With r²SCAN+rVV10, we obtain for o-ZrO2 (Pca2₁, polar) ((101) film at 0% biaxial strain, single domain, axis 1 the long one and 3 along the polarization as counted from fluorite) (remark: not checked against measurements) a piezoelectric constant e33 of -1.66 C/m², a piezoelectric constant e31 of -1.67 C/m², a piezoelectric constant e32 of -1.91 C/m², a piezoelectric constant e15 of -0.26 C/m² and a piezoelectric constant e24 of 0.73 C/m².
Calculations on ZrO2:Sr (Pca2₁, 3.12% cation-site substitution, 1.56% of O sites vacant for charge balance) ((001) film at -3% biaxial strain, one quasi-random Zr31SrO63 cell, single domain, axis 1 the long one and 3 along the polarization as counted from fluorite) with DFT-LDA (remark: not checked against measurements; functionals disagree widely) yield a piezoelectric constant e33 of -1.05 C/m².
With DFT (PBEsol), we obtain for wz-ZnO with a cation-site Mg concentration of 66.7% ((0001) film at +1% biaxial strain, one quasi-random Mg32Zn16O48 cell, single domain) (remark: not checked against measurements) a piezoelectric constant e33 of 1.87 C/m², a piezoelectric constant e31 of -0.64 C/m², a piezoelectric constant e15 of -0.38 C/m² and a piezoelectric constant e31,f of a clamped film of -2.05 C/m².
With r²SCAN+rVV10, we obtain for Y,Nb-codoped polar orthorhombic HfO2 (Pca2₁) with 6.25% Y and 6.25% Nb on the cation sites ((001) film at 0% biaxial strain, one quasi-random Hf28Y2Nb2O64 cell, single domain, axis 1 the long one and 3 along the polarization as counted from fluorite) (remark: not checked against measurements) a piezoelectric constant e33 of -1.45 C/m², a piezoelectric constant e31 of -1.72 C/m², a piezoelectric constant e32 of -1.52 C/m², a piezoelectric constant e15 of -0.24 C/m² and a piezoelectric constant e24 of 0.69 C/m².
With r²SCAN+rVV10, we obtain for HfO2:Sc (Pca2₁, 18.8% cation-site substitution, 4.69% of O sites vacant for charge balance) (stress-free, one quasi-random Hf26Sc6O61 cell, single domain, axis 1 the long one and 3 along the polarization as counted from fluorite) (remark: not checked against measurements; the polar phase is strongly distorted; a more distorted form of the stress-free polar phase is lower; functionals disagree widely) a piezoelectric constant e33 of 0.77 C/m².
Calculations on polar orthorhombic (Pca21) ZrO2 with Ca on 3.12% of the cation sites and compensating vacancies on 1.56% of the O sites ((001) film at -2% biaxial strain, one quasi-random Zr31CaO63 cell, single domain, axis 1 the long one and 3 along the polarization as counted from fluorite) with r²SCAN+rVV10 (remark: not checked against measurements; functionals disagree widely) yield a piezoelectric constant e33 of -0.88 C/m².
With r2SCAN meta-GGA, we obtain for wz-AlN with a cation-site Lu concentration of 33.3% ((0001) film at +1% biaxial strain, one quasi-random Al32Lu16N48 cell, single domain) (remark: not checked against measurements) a piezoelectric constant e33 of 2.36 C/m², a piezoelectric constant e31 of -0.69 C/m², a piezoelectric constant e15 of -0.22 C/m² and a piezoelectric constant e31,f of a clamped film of -2.05 C/m².
With HSE06 hybrid DFT, we obtain for wz-AlN with a cation-site Sc concentration of 16.7% (stress-free, one quasi-random Al40Sc8N48 cell, single domain) a piezoelectric constant e33 of 2.01 C/m², a piezoelectric constant e31 of -0.69 C/m², a piezoelectric constant e15 of -0.28 C/m² and a piezoelectric constant e31,f of a clamped film of -1.58 C/m².
With HSE06 hybrid DFT, we obtain for wz-AlN with a cation-site Dy concentration of 4.17% (stress-free, one quasi-random Al46Dy2N48 cell, single domain) (remark: not checked against measurements) a piezoelectric constant e33 of 1.59 C/m², a piezoelectric constant e31 of -0.62 C/m², a piezoelectric constant e15 of -0.34 C/m² and a piezoelectric constant e31,f of a clamped film of -1.13 C/m².
With r2SCAN meta-GGA, we obtain for wurtzite AlN with Ca on 8.33% of the cation sites and Hf on 8.33% of the cation sites ((0001) film at -1% biaxial strain, one quasi-random Al40Ca4Hf4N48 cell, single domain) (remark: not checked against measurements) a piezoelectric constant e33 of 1.44 C/m², a piezoelectric constant e31 of -0.66 C/m², a piezoelectric constant e15 of -0.41 C/m² and a piezoelectric constant e31,f of a clamped film of -1.21 C/m².
With DFT-LDA, we obtain for wurtzite GaN with Be on 8.33% of the cation sites and O on 8.33% of the anion sites (stress-free, one quasi-random Ga44Be4N44O4 cell, single domain) (remark: not checked against measurements) a piezoelectric constant e33 of 0.83 C/m², a piezoelectric constant e31 of -0.28 C/m², a piezoelectric constant e15 of -0.20 C/m² and a piezoelectric constant e31,f of a clamped film of -0.49 C/m².
Calculations on wurtzite Al0.67Sc0.33N in which Hf replaces 4.17% of the cations and C replaces 4.17% of the anions (stress-free, one quasi-random Al30Sc16Hf2C2N46 cell, single domain) with r²SCAN+rVV10 (remark: not checked against measurements) yield a piezoelectric constant e33 of 2.86 C/m², a piezoelectric constant e31 of -0.76 C/m², a piezoelectric constant e15 of -0.20 C/m² and a piezoelectric constant e31,f of a clamped film of -2.75 C/m².
Calculations on wz-AlN with a cation-site Sc concentration of 25% (stress-free, one quasi-random Al36Sc12N48 cell, single domain) with HSE06 hybrid DFT yield a piezoelectric constant e33 of 2.27 C/m², a piezoelectric constant e31 of -0.71 C/m², a piezoelectric constant e15 of -0.26 C/m² and a piezoelectric constant e31,f of a clamped film of -1.91 C/m².
With r2SCAN meta-GGA, we obtain for wurtzite GaN with Sc on 8.33% of the cation sites (stress-free, one quasi-random Ga44Sc4N48 cell, single domain) (remark: not checked against measurements) a piezoelectric constant e33 of 0.92 C/m², a piezoelectric constant e31 of -0.44 C/m², a piezoelectric constant e15 of -0.27 C/m² and a piezoelectric constant e31,f of a clamped film of -0.71 C/m².
With DFT-LDA, we obtain for (Mg, Hf)-codoped w-GaN with Mg on 8.33% and Hf on 8.33% of cation sites ((0001) film at -2% biaxial strain, one quasi-random Ga40Mg4Hf4N48 cell, single domain) (remark: not checked against measurements) a piezoelectric constant e33 of 0.93 C/m², a piezoelectric constant e31 of -0.68 C/m², a piezoelectric constant e15 of -0.43 C/m² and a piezoelectric constant e31,f of a clamped film of -0.98 C/m².
Calculations on polar orthorhombic ZrO2 with Ce substituting for 6.25% of the cations ((111) film at -2% biaxial strain, one quasi-random Zr30Ce2O64 cell, single domain, axis 1 the long one and 3 along the polarization as counted from fluorite) with DFT-LDA (remark: not checked against measurements) yield a piezoelectric constant e33 of -2.54 C/m², a piezoelectric constant e31 of -0.86 C/m², a piezoelectric constant e32 of -1.93 C/m², a piezoelectric constant e15 of -0.05 C/m² and a piezoelectric constant e24 of 0.85 C/m².
With r²SCAN+rVV10, we obtain for polar orthorhombic (Pca21) Hf0.5Zr0.5O2 with Gd on 12.5% of the cation sites and Nb on 12.5% of the cation sites (stress-free, one quasi-random Hf12Zr12Gd4Nb4O64 cell, single domain, axis 1 the long one and 3 along the polarization as counted from fluorite) (remark: not checked against measurements) a piezoelectric constant e33 of -2.05 C/m², a piezoelectric constant e31 of -2.36 C/m², a piezoelectric constant e32 of -2.08 C/m², a piezoelectric constant e15 of -0.33 C/m² and a piezoelectric constant e24 of 0.82 C/m².
Calculations on defective WZ Zn0.67Mg0.33O with an uncompensated vacancy fraction of 4.17% on the O sublattice (stress-free, one quasi-random Zn32Mg16O46 cell, single domain) with r²SCAN+rVV10 (remark: not checked against measurements) yield a piezoelectric constant e33 of 1.43 C/m², a piezoelectric constant e31 of -0.58 C/m², a piezoelectric constant e15 of -0.41 C/m² and a piezoelectric constant e31,f of a clamped film of -1.38 C/m².
With DFT (PBEsol), we obtain for wz-GaN with a cation-site In concentration of 16.7% ((0001) film at -3% biaxial strain, one quasi-random Ga40In8N48 cell, single domain) (remark: not checked against measurements) a piezoelectric constant e33 of 0.51 C/m², a piezoelectric constant e31 of -0.75 C/m², a piezoelectric constant e15 of -0.48 C/m² and a piezoelectric constant e31,f of a clamped film of -0.89 C/m².
With DFT (PBEsol), we obtain for polar orthorhombic (Pca21) ZrO2 with Y on 6.25% of the cation sites, compensating vacancies on 1.56% of the O sites and uncompensated vacancies on 3.12% of the O sites (stress-free, one quasi-random Zr30Y2O61 cell, single domain, axis 1 the long one and 3 along the polarization as counted from fluorite) (remark: not checked against measurements) a piezoelectric constant e33 of -1.59 C/m², a piezoelectric constant e31 of -0.88 C/m², a piezoelectric constant e32 of -1.43 C/m², a piezoelectric constant e15 of -0.11 C/m² and a piezoelectric constant e24 of 0.76 C/m².
Calculations on wz-AlN with a cation-site Dy concentration of 8.33% (stress-free, one quasi-random Al44Dy4N48 cell, single domain) with HSE06 hybrid DFT (remark: not checked against measurements) yield a piezoelectric constant e33 of 1.68 C/m², a piezoelectric constant e31 of -0.65 C/m², a piezoelectric constant e15 of -0.33 C/m² and a piezoelectric constant e31,f of a clamped film of -1.25 C/m².
With r²SCAN+rVV10, we obtain for Hf0.5Zr0.5O2:Gd (Pca2₁, 6.25% cation-site substitution, 1.56% of O sites vacant for charge balance) ((111) film at -3% biaxial strain, one quasi-random Hf15Zr15Gd2O63 cell, single domain, axis 1 the long one and 3 along the polarization as counted from fluorite) (remark: not checked against measurements) a piezoelectric constant e33 of -2.43 C/m², a piezoelectric constant e31 of -0.69 C/m², a piezoelectric constant e32 of -1.99 C/m², a piezoelectric constant e15 of -0.06 C/m² and a piezoelectric constant e24 of 0.84 C/m².
With DFT-LDA, we obtain for wurtzite AlN with Zn on 25% of the cation sites and Sn on 25% of the cation sites (stress-free, one quasi-random Al24Zn12Sn12N48 cell, single domain) (remark: not checked against measurements) a piezoelectric constant e33 of 1.41 C/m², a piezoelectric constant e31 of -0.62 C/m², a piezoelectric constant e15 of -0.43 C/m² and a piezoelectric constant e31,f of a clamped film of -1.08 C/m².
Calculations on wz-Al0.67Sc0.33N with a cation-site Y concentration of 16.7% ((0001) film at -3% biaxial strain, one quasi-random Al24Sc16Y8N48 cell, single domain) with DFT-LDA (remark: not checked against measurements) yield a piezoelectric constant e33 of 2.33 C/m², a piezoelectric constant e31 of -0.84 C/m², a piezoelectric constant e15 of -0.49 C/m² and a piezoelectric constant e31,f of a clamped film of -2.47 C/m².
With DFT-LDA, we obtain for wurtzite GaN with oxygen substituted on 6.25% of anion sites and a compensating cation-vacancy concentration of 2.08% of cation sites (stress-free, Ga47N45O3 cell, single domain) (remark: not checked against measurements) a piezoelectric constant e33 of 0.78 C/m², a piezoelectric constant e31 of -0.50 C/m², a piezoelectric constant e15 of -0.33 C/m² and a piezoelectric constant e31,f of a clamped film of -0.69 C/m².
With DFT-LDA, we obtain for wz-Al0.75Sc0.25N with a cation-site In concentration of 12.5% (stress-free, one quasi-random Al30Sc12In6N48 cell, single domain) (remark: not checked against measurements) a piezoelectric constant e33 of 2.18 C/m², a piezoelectric constant e31 of -0.73 C/m², a piezoelectric constant e15 of -0.33 C/m² and a piezoelectric constant e31,f of a clamped film of -1.93 C/m².
With r²SCAN+rVV10, we obtain for wz-Al0.67Sc0.33N with a cation-site La concentration of 8.33% ((0001) film at -3% biaxial strain, one quasi-random Al28Sc16La4N48 cell, single domain) (remark: not checked against measurements) a piezoelectric constant e33 of 1.72 C/m², a piezoelectric constant e31 of -0.69 C/m², a piezoelectric constant e15 of -0.71 C/m² and a piezoelectric constant e31,f of a clamped film of -1.49 C/m².
With HSE06 hybrid DFT, we obtain for wurtzite Al0.83Sc0.17N with oxygen substituted on 6.25% of anion sites and a compensating cation-vacancy concentration of 2.08% of cation sites (stress-free, one quasi-random Al39Sc8N45O3 cell, single domain) (remark: not checked against measurements) a piezoelectric constant e33 of 2.26 C/m², a piezoelectric constant e31 of -0.66 C/m², a piezoelectric constant e15 of -0.27 C/m² and a piezoelectric constant e31,f of a clamped film of -1.71 C/m².
With DFT-LDA, we obtain for wz-GaN with a cation-site Sc concentration of 50% (stress-free, one quasi-random Ga24Sc24N48 cell, single domain) (remark: not checked against measurements) a piezoelectric constant e33 of 3.07 C/m², a piezoelectric constant e31 of -0.67 C/m², a piezoelectric constant e15 of -0.21 C/m² and a piezoelectric constant e31,f of a clamped film of -3.70 C/m².
With r2SCAN meta-GGA, we obtain for Ba,W-codoped polar orthorhombic ZrO2 (Pca2₁) with 6.25% Ba and 6.25% W on the cation sites (stress-free, one quasi-random Zr28Ba2W2O64 cell, single domain, axis 1 the long one and 3 along the polarization as counted from fluorite) (remark: not checked against measurements; the polar phase is strongly distorted; functionals disagree widely) a piezoelectric constant e33 of -4.76 C/m².
Calculations on polar orthorhombic (space group No. 29) ZrO2 co-substituted with La (6.25% of cation sites) and Gd (6.25% of cation sites) plus compensating O-site vacancies (3.12% of O sites) (stress-free, one quasi-random Zr28La2Gd2O62 cell, single domain, axis 1 the long one and 3 along the polarization as counted from fluorite) with r²SCAN+rVV10 (remark: not checked against measurements; the polar phase is strongly distorted; functionals disagree widely) yield a piezoelectric constant e33 of 0.13 C/m².
Calculations on wurtzite Al0.75Sc0.25N with Si on 6.25% of the cation sites and compensating vacancies on 2.08% of the cation sites ((0001) film at -3% biaxial strain, one quasi-random Al32Sc12Si3N48 cell, single domain) with DFT (PBEsol) (remark: not checked against measurements) yield a piezoelectric constant e33 of 1.48 C/m², a piezoelectric constant e31 of -0.73 C/m², a piezoelectric constant e15 of -0.55 C/m² and a piezoelectric constant e31,f of a clamped film of -1.35 C/m².